Computed values

DFT (LDA) gives ordered CdSiP1.5As0.5 [C2] a directionally averaged hole effective mass (harmonic mean) of 0.222 mₑ.